GeNb3C3Sn in Pmm2, +0.5% biaxial strain in the (001) plane by LDA -> N(E) within ~0.2 eV of E$_F$ 0.509 states/eV per atom
Zn$_3$Ga$_2$ in No. 164 by r²SCAN -> lowest ω$_{opt}$(Γ) (< 0 if imaginary) 67.43 cm-1
In$_4$HgSeTe$_2$ in No. 10, at 2 GPa by GGA-PBEsol -> lowest ω$_{opt}$(Γ) (< 0 if imaginary) 27.22 cm-1
In$_2$PbBr$_6$ in No. 146 by r²SCAN -> lowest ω$_{opt}$(Γ) (< 0 if imaginary) 35.27 cm-1, mean clamped-ion dielectric constant 4.239, n$_{avg}$ (long-wavelength limit, mean over directions) 2.059
ScGaCO in No. 166 by SevenNet-0 (machine-learned potential) -> elastic tensor component C$_{44}$ 61.23 GPa, isotropic Poisson ratio (VRH) 0.284, isotropic aggregate V$_P$ 7.160 km s⁻¹, transverse wave speed c$_T$ in a polycrystalline solid 3.931 km s⁻¹, Debye temperature from elastic constants 567.9 K
CdHfO$_3$ (cadmium hafnate) in No. 148, +2.4% biaxial strain in the (10-10) plane by HSE06 -> calculated energy band gap 4.32 eV
LaO2 in C2/m by GGA-PBEsol -> Debye temperature from elastic constants 397.6 K
Ca4SeSF4 in C2/m by HSE06 -> calculated minimum direct band gap 4.228 eV